First-principles data

Within r²SCAN, interstitial Ru in wurtzite GaN (space group P63mc) (charge 0) (remark: such values missed their lab check; the ground state's spin is unsure) is found to have a N 1s initial-state CLS (binding-energy scale, perfect-crystal reference) of one atom at a distance of 1.8 Å from the defect centre of -0.17 eV, a N 1s initial-state CLS (binding-energy scale, perfect-crystal reference) of one atom at a distance of 2.2 Å from the defect centre of 0.16 eV, a N 1s initial-state CLS (binding-energy scale, perfect-crystal reference) of one atom at a distance of 2.3 Å from the defect centre of 0.17 eV, an initial-state contribution to the N 1s XPS binding-energy shift from the pristine crystal, averaged over 2 atoms 3.0 Å from the defect centre of -0.13 eV, a N 1s initial-state CLS (binding-energy scale, perfect-crystal reference) of one atom at a distance of 3.4 Å from the defect centre of -0.16 eV and an initial-state contribution to the N 1s XPS binding-energy shift from the pristine crystal, averaged over 2 atoms 3.5 Å from the defect centre of 0.09 eV.